Simulation summary

1. CdCoLa4 [F-43m, No. 216], structure optimized with r2SCAN: HSE06 ballistic conductance per unit area across the (001) plane 0.174 ×10¹⁵ S/m², ballistic conductance per unit area across the (110) plane 0.168 ×10¹⁵ S/m², ballistic conductance per unit area across the (111) plane 0.170 ×10¹⁵ S/m²
2. SrAuIn [Pnma], r2SCAN structure, axes b < a < c: HSE06 ballistic conductance per unit area across the (111) plane 0.293 ×10¹⁵ S/m²
3. OTi6 [P-31m, No. 162], structure optimized with r2SCAN: r²SCAN ballistic conductance per unit area across the (0001) plane 0.477 ×10¹⁵ S/m², ballistic conductance per unit area across the (10-10) plane 0.315 ×10¹⁵ S/m², ballistic conductance per unit area across the (11-20) plane 0.317 ×10¹⁵ S/m², ballistic conductance per unit area across the (10-11) plane 0.440 ×10¹⁵ S/m²
4. Cu4Sc3Si4 [Immm, No. 71], r2SCAN-optimized geometry with lattice parameters a < b < c: r²SCAN ballistic conductance per unit area across the (001) plane 0.184 ×10¹⁵ S/m², ballistic conductance per unit area across the (100) plane 0.307 ×10¹⁵ S/m², ballistic conductance per unit area across the (010) plane 0.264 ×10¹⁵ S/m², ballistic conductance per unit area across the (110) plane 0.315 ×10¹⁵ S/m², ballistic conductance per unit area across the (101) plane 0.299 ×10¹⁵ S/m², ballistic conductance per unit area across the (011) plane 0.262 ×10¹⁵ S/m²
5. HfNi2Si2 [I4/mmm, No. 139], structure optimized with r2SCAN: LAK ballistic conductance per unit area across the (001) plane 0.904 ×10¹⁵ S/m², ballistic conductance per unit area across the (100) plane 0.684 ×10¹⁵ S/m², ballistic conductance per unit area across the (110) plane 0.650 ×10¹⁵ S/m², ballistic conductance per unit area across the (101) plane 0.729 ×10¹⁵ S/m², ballistic conductance per unit area across the (111) plane 0.663 ×10¹⁵ S/m²
6. Ge3Lu3Ni2 [Cmcm, No. 63], r2SCAN-optimized geometry with lattice parameters a < b < c: PBEsol ballistic conductance per unit area across the (001) plane 0.201 ×10¹⁵ S/m², ballistic conductance per unit area across the (100) plane 0.325 ×10¹⁵ S/m², ballistic conductance per unit area across the (010) plane 0.274 ×10¹⁵ S/m², ballistic conductance per unit area across the (110) plane 0.318 ×10¹⁵ S/m², ballistic conductance per unit area across the (101) plane 0.315 ×10¹⁵ S/m², ballistic conductance per unit area across the (011) plane 0.251 ×10¹⁵ S/m²
7. Zr3Cu4Si6 [I4/mmm], r2SCAN structure: HSE06 ballistic conductance per unit area across the (001) plane 0.162 ×10¹⁵ S/m², ballistic conductance per unit area across the (100) plane 0.362 ×10¹⁵ S/m², ballistic conductance per unit area across the (110) plane 0.337 ×10¹⁵ S/m², ballistic conductance per unit area across the (101) plane 0.360 ×10¹⁵ S/m², ballistic conductance per unit area across the (111) plane 0.336 ×10¹⁵ S/m²
8. La2Sn5 [Cmmm, No. 65], DFT-r2SCAN optimised structure, a_0 < c_0 < b_0: r²SCAN ballistic conductance per unit area across the (111) plane 0.302 ×10¹⁵ S/m²
9. Al3Hf2 [Fdd2, No. 43], r2SCAN-relaxed structure, c < a < b: r²SCAN ballistic conductance per unit area across the (111) plane 0.449 ×10¹⁵ S/m²
10. β-molybdenum monoboride, r2SCAN-relaxed structure, c < a < b: PBEsol ballistic conductance per unit area across the (111) plane 1.06 ×10¹⁵ S/m²
11. Ni3Sn2 [Pnma, No. 62], structure optimized with r2SCAN, axes chosen so that c > a > b: r²SCAN ballistic conductance per unit area across the (001) plane 0.420 ×10¹⁵ S/m², ballistic conductance per unit area across the (100) plane 0.652 ×10¹⁵ S/m², ballistic conductance per unit area across the (010) plane 0.485 ×10¹⁵ S/m², ballistic conductance per unit area across the (110) plane 0.527 ×10¹⁵ S/m², ballistic conductance per unit area across the (101) plane 0.569 ×10¹⁵ S/m², ballistic conductance per unit area across the (011) plane 0.463 ×10¹⁵ S/m²
12. LuPdSn [P-62m, No. 189], structure optimized with r2SCAN: r²SCAN ballistic conductance per unit area across the (0001) plane 0.514 ×10¹⁵ S/m², ballistic conductance per unit area across the (10-10) plane 0.206 ×10¹⁵ S/m², ballistic conductance per unit area across the (11-20) plane 0.200 ×10¹⁵ S/m², ballistic conductance per unit area across the (10-11) plane 0.471 ×10¹⁵ S/m²
13. Cr3Si-type triniobium aluminide, structure optimized with r2SCAN: r²SCAN (remark: the lattice has imaginary phonons at 295 K in one or more functionals) ballistic conductance per unit area across the (001) plane 0.942 ×10¹⁵ S/m², ballistic conductance per unit area across the (110) plane 1.00 ×10¹⁵ S/m², ballistic conductance per unit area across the (111) plane 1.02 ×10¹⁵ S/m²
14. KNb4O6 [P4/mmm, No. 123], structure optimized with r2SCAN: HSE06 ballistic conductance per unit area across the (001) plane 0.311 ×10¹⁵ S/m², ballistic conductance per unit area across the (100) plane 0.315 ×10¹⁵ S/m², ballistic conductance per unit area across the (110) plane 0.269 ×10¹⁵ S/m², ballistic conductance per unit area across the (101) plane 0.339 ×10¹⁵ S/m², ballistic conductance per unit area across the (111) plane 0.305 ×10¹⁵ S/m²
15. NaCl-type lanthanum monotelluride, structure optimized with r2SCAN: LAK (remark: without dispersion, so weakly bound layers or chains may lie too far apart) ballistic conductance per unit area across the (001) plane 0.503 ×10¹⁵ S/m², ballistic conductance per unit area across the (110) plane 0.542 ×10¹⁵ S/m², ballistic conductance per unit area across the (111) plane 0.557 ×10¹⁵ S/m²
16. BiPd [P6_3/mmc, No. 194]: PBEsol (remark: not checked against measurements) ballistic conductance per unit area across the (0001) plane 0.746 ×10¹⁵ S/m², ballistic conductance per unit area across the (10-10) plane 0.787 ×10¹⁵ S/m², ballistic conductance per unit area across the (11-20) plane 0.809 ×10¹⁵ S/m², ballistic conductance per unit area across the (10-11) plane 0.764 ×10¹⁵ S/m², average Sharvin conductance per unit area over all plane orientations 0.764 ×10¹⁵ S/m²
17. AuCaIn2 [Cmcm, No. 63], DFT-r2SCAN optimised structure, a_0 < c_0 < b_0: r²SCAN ballistic conductance per unit area across the (111) plane 0.396 ×10¹⁵ S/m²
18. Zr2Al4C5 [R-3m], r2SCAN structure: HSE06 ballistic conductance per unit area across the (0001) plane 0.0933 ×10¹⁵ S/m², ballistic conductance per unit area across the (10-10) plane 0.166 ×10¹⁵ S/m², ballistic conductance per unit area across the (11-20) plane 0.168 ×10¹⁵ S/m², ballistic conductance per unit area across the (10-11) plane 0.166 ×10¹⁵ S/m²
19. AgLuSi [P-62m, No. 189], structure optimized with r2SCAN: HSE06 ballistic conductance per unit area across the (0001) plane 0.106 ×10¹⁵ S/m², ballistic conductance per unit area across the (10-10) plane 0.0614 ×10¹⁵ S/m², ballistic conductance per unit area across the (11-20) plane 0.0601 ×10¹⁵ S/m², ballistic conductance per unit area across the (10-11) plane 0.0978 ×10¹⁵ S/m²
20. L21 GaNi2Sc, structure optimized with r2SCAN: HSE06 ballistic conductance per unit area across the (001) plane 0.785 ×10¹⁵ S/m², ballistic conductance per unit area across the (110) plane 0.880 ×10¹⁵ S/m², ballistic conductance per unit area across the (111) plane 0.945 ×10¹⁵ S/m²
21. AuLi2Sn [F-43m, No. 216], structure optimized with r2SCAN: HSE06 ballistic conductance per unit area across the (001) plane 0.627 ×10¹⁵ S/m², ballistic conductance per unit area across the (110) plane 0.622 ×10¹⁵ S/m², ballistic conductance per unit area across the (111) plane 0.636 ×10¹⁵ S/m²
22. GeMgNi [Pnma, No. 62], structure optimized with r2SCAN, axes chosen so that c > a > b: HSE06 ballistic conductance per unit area across the (001) plane 0.492 ×10¹⁵ S/m², ballistic conductance per unit area across the (100) plane 0.412 ×10¹⁵ S/m², ballistic conductance per unit area across the (010) plane 0.629 ×10¹⁵ S/m², ballistic conductance per unit area across the (110) plane 0.581 ×10¹⁵ S/m², ballistic conductance per unit area across the (101) plane 0.474 ×10¹⁵ S/m², ballistic conductance per unit area across the (011) plane 0.620 ×10¹⁵ S/m²
23. polarite (BiPbPd2), structure optimized with r2SCAN, axes chosen so that c > a > b: HSE06 ballistic conductance per unit area across the (111) plane 0.383 ×10¹⁵ S/m²
24. Ag2AlSc [Fm-3m, No. 225]: TASK (remark: not checked against measurements) ballistic conductance per unit area across the (001) plane 0.511 ×10¹⁵ S/m², ballistic conductance per unit area across the (110) plane 0.528 ×10¹⁵ S/m², ballistic conductance per unit area across the (111) plane 0.564 ×10¹⁵ S/m², average Sharvin conductance per unit area over all plane orientations 0.537 ×10¹⁵ S/m²